DFT results

According to HSE06 at r2SCAN's lattice, a Zn dopant on a Ga site complexed with interstitial H in CuAu-I ordered In0.5Ga0.5As (layer-by-layer In/Ga ordering on (001) in place of the nearly random real alloy, charge q = 0, Cs-symmetric) has a defect bond length d_H-As from a single-k-point calculation in the 64-site supercell of 1.520 Å.